Calculated properties

## LaPd₄Se₂ (space group No. 136), S_Se, 1/8 substitution
DFT-PBEsol results
density of states within about 0.4 eV of the Fermi energy: 0.490 states/eV per atom

## Pt₂AgGa (space group No. 123), V_Ga×, periodic cell with 32 atoms
DFT-PBEsol results
density of states within about 0.4 eV of the Fermi energy: 0.290 states/eV per atom